According to DFT-r2SCAN, Si (space group Fd3̄m) (in biaxial tension in (111), equal strains in the plane, free along its normal) has a strain normal to the plane (at 0.8% biaxial strain) of -0.3 %, a strain normal to the plane (at 2% biaxial strain) of -0.8 %, a strain normal to the plane (at 4% biaxial strain) of -1.5 %, a strain normal to the plane (at 6% biaxial strain) of -2.0 %, a strain normal to the plane (at 8% biaxial strain) of -2.6 % and a strain normal to the plane (at 10% biaxial strain) of -3.0 %.
At the HSE06 on r2SCAN geometries level, an In atom (bonded to 6 O; 3.77 Å from the defect) at an O vacancy (charge 0; the missing O was bonded to 2 In and 1 Ga; nearest metals In at 1.8 Å, In at 2.3 Å, Ga at 2.6 Å, Ga at 3.0 Å and Ga at 3.3 Å) in a-In–Ga–Zn–O with cation ratio In:Ga:Zn = 3:2:1 (remark: such values missed their lab check, which had only other elements; a learned potential made the glass; it may ionize in a larger cell) shows a quadrupole coupling C_Q of ¹¹⁵In of -229 MHz.
At the rev-vdW-DF2 level, NH₂(ads) on O-precovered Ru(0001) with an O areal density of 11.8 × 10^14 cm⁻² (1.02 nm² cell) shows a shortest bond from adsorbate N to surface Ru of 2.07 Å and a longest N-H bond length within the adsorbate of 1.03 Å.
According to ωB97M-V without VV10//ωB97X-D3(BJ), gaseous TiH2F (name: fluorodihydridotitanium) (remark: not checked against measurements; an electronic state is unsure) has a mean static electronic polarizability of 6.45 Å³.
At the DFT-r2SCAN level, an In atom (bonded to 5 O; to 6 O without the defect; 2.51 Å from the defect) at an O vacancy holding two H (charge 0; as two H on metals; the missing O was bonded to 2 In, 1 Ga and 1 Zn; nearest metals Ga at 2.1 Å, In at 2.2 Å, Zn at 2.3 Å, In at 2.5 Å and Zn at 3.2 Å) in amorphous InGaZnO₄ (remark: such values missed their lab check, which had only other elements; a learned potential made the glass; the sign means little, as η is near 1) shows a quadrupole coupling C_Q of ¹¹⁵In of 292 MHz and a field-gradient asymmetry η of 0.98.
At the HSE06 (relaxed in HSE06) level, a single N-for-O substitution in an amorphous oxide with cation composition In:Ga:Zn = 2:1:1 (at an O site originally bonded to In at 2.02 Å, In at 2.06 Å, In at 2.12 Å) (remark: a learned potential made the glass; not checked against measurements, and a related check on crystals missed; one site in one model) shows an effective correlation energy U of -0.32 eV.
According to r2SCAN+rVV10, a 2D Ga₂Se₃ monolayer of the α-In₂Se₃ structure type (lowest form kept from a search in a 2×2 cell, on the polar form's lattice, space group P1) (remark: not checked against measurements; only roughly relaxed, and may have returned to the polar or another known form) has an energy relative to the polar form of 27.00 meV per 5-atom cell, a magnitude of the electrostatic potential step across it of 0.480 V and a thickness between its outer atomic planes of 6.98 Å.
According to r2SCAN+rVV10, layered hexagonal (held flat) AlN with Zn on 16.7% of the cation sites and V on 8.33% of the cation sites (stress-free, one quasi-random Al36Zn8V4N48 cell) has a volume per cation site of 20.06 Å³ and a c/a ratio of 1.276.